Simulation summary

Compound, Space group, Functional, D(E_F) [per eV per atom]
Rb2CrSe3, #63, r2SCAN+rVV10, 0.39
CaMgCu2, #62, DFT-r2SCAN, 0.39
MgPt3Sn5, C2/c, DFT-r2SCAN, 0.33
La5Sn2NTe, #123, r2SCAN+rVV10, 0.86
KTi3Si2O(PO4)6, #163, r2SCAN+U, 0.28
CaPdPtGa2, I-4m2, DFT-r2SCAN, 0.47
Sr2Pd2Ga, #43, DFT-r2SCAN, 0.52
ScHf2Pt3, #59, DFT-r2SCAN, 0.52